Calculated properties

monoclinic RaBiSbO6 (space group C2) | HSE06 (remark: doubtful: it includes the strain energy of another functional's geometry) | energy of mixing from RaBi2O6 and RaSb2O6 in the P-31m structure: 3.323 meV/atom
monoclinic Ra2BiSb3O12 (space group C2) | r2SCAN | energy of mixing from RaBi2O6 and RaSb2O6 in the P-31m structure: 3.094 meV/atom